DFT results

crystal	symmetry	system	theory	remark	result
Nb2MoRu	Fm-3m	Pb substituting for Mo, 1 in 8	LDA	-	mean density of states in a window of roughly ±0.4 eV centred on E_F 0.672 states/eV per atom
Ca2PtPd3Si4	P-4m2	neutral Ca-on-Pd antisite (4-fold site), 40-atom cell	r2SCAN+SOC	-	mean density of states in a window of roughly ±0.4 eV centred on E_F 0.399 states/eV per atom
Mg2Sn2GeO8	C2	-	r2SCAN	-	average electron effective mass 0.32 m0
MgCdS2	P-4m2	substitutional Zn on the Mg site (Zn_Mg), on 1 of 8 sublattice sites	r2SCAN	-	substitution energy 1.42 eV
Ta4W5Mo	P4/mmm	-	PET-MAD-S 1.6 (machine-learned potential)	-	B_0 192 GPa
Ti2NbIn	P4/mmm	neutral vacant Ti site (Va_Ti), 32-atom supercell, elemental reference states	r2SCAN+D3(BJ)-ATM+SOC	-	formation enthalpy 2.67 eV
Mn6GeSi	Pm-3	-	HSE06	-	calculated energy gap 0.00 eV
TiPt3Se8	P2/m	-	rev-vdW-DF2	-	mean density of states in a window of roughly ±0.4 eV centred on E_F 0.349 states/eV per atom
Y2AuP2O	C2/m	substitutional F on the O site (F_O), on 1 of 6 sublattice sites	SevenNet-0 (machine-learned potential)	-	substitution energy -0.18 eV
ZrTa2NbN4(110) surface	P4mm	thickness t = 8.8 Å	r2SCAN	-	⟨d_NN⟩ 2.153 angstrom; slab thickness between the outermost nuclei 7.127 angstrom; shortest interatomic contact 2.087 angstrom
Fe5Ni	P-1	-	PBEsol+DMFT	-	largest screened d-shell local moment in the paramagnetic phase 2.072 μ_B; largest equal-time local magnetic moment of any d shell 2.501 μ_B
Ti3Pd5	P4/mmm	substitutional Mn on the Ti site (Mn_Ti) (next to 9 Pd and 5 Ti), on 1 of 12 sublattice sites	r2SCAN	-	a-axis length 3.258 angstrom; length of lattice vector c 11.54 angstrom; mean dopant-site bond length (CN = 14) 2.930 angstrom; relative variation of the volume per atom -0.221 %
Ni2Cu	C2/c	-	HSE06	doubtful: the cells may be in different spin or electronic states, so their differences needn't come from the stated change	magnetic moment 0.59 μB/atom
L21 MnFe2Si	-	substitutional Cr on the Fe site (Cr_Fe), on 1 of 16 sublattice sites	r2SCAN	doubtful	mean density of states in a window of roughly ±0.4 eV centred on E_F 0.605 states/eV per atom; electron spin polarization in an energy window around E_F 90.31 %; M_tot per cell 22 μ_B; highest spin moment of any atom 2.832 μ_B
Ba3As2O2Se6	P-3m1	-	B3LYP	-	atomic volume 31.3 Å^3/atom
stetindite (CeSiO4)	-	(110) surface, thickness t = 9.9 Å	HSE06	-	calculated energy gap 3.38 eV
TiW2NbO8	Cmm2	(010) surface, 3.4 Å film	HSE06	doubtful: it includes the strain energy of another functional's geometry	specific surface energy 1.16 J/m²
TaNb7(100) surface	I4/mmm	thickness t = 4.6 Å	r2SCAN+SOC	doubtful	mean density of states in a window of roughly ±0.2 eV centred on E_F 1.282 states/eV per atom
Au6Ag2Zn3	C2/m	substitutional Pt on the Ag site (Pt_Ag), on 1 of 6 sublattice sites	r2SCAN	doubtful	mean density of states in a window of roughly ±0.4 eV centred on E_F 0.255 states/eV per atom
Ni3Sn-type Ti3In	-	substitutional Au on the In site (Au_In), on 1 of 6 sublattice sites	PBEsol	-	mean density of states in a window of roughly ±0.4 eV centred on E_F 1.301 states/eV per atom
L21 TiCo2Al	-	substitutional Ir on the Co site (Ir_Co), on 1 of 16 sublattice sites	rMS-RPBEl	doubtful: it includes the strain energy of another functional's geometry	substitution energy -0.83 eV
In2GaP2As	Cm	neutral vacant In site (Va_In) (site 4 of 4), periodic cell with 36 atoms	B3PW91	-	highest spin moment of any atom 0.192 μ_B
Mg2InN(11-20) surface	R-3m	thickness t = 6.4 Å	TM	-	mean density of states in a window of roughly ±0.2 eV centred on E_F 0.214 states/eV per atom
Heusler TiPd2Al(110) surface	Fm-3m	thickness t = 19.7 Å	HISS	-	mean density of states in a window of roughly ±0.2 eV centred on E_F 0.481 states/eV per atom